Task: estimate the r2SCAN meta-GGA result for Zr3Mo4 [I4/mmm, No. 139].
Answer: electrons per atom (filled shells, Zr 4d) 3.1, band centre from the Fermi level (filled shells, Zr 4d) -1.71 eV, electrons per atom (filled shells, Mo 4d) 5.2 and band centre from the Fermi level (filled shells, Mo 4d) -2.19 eV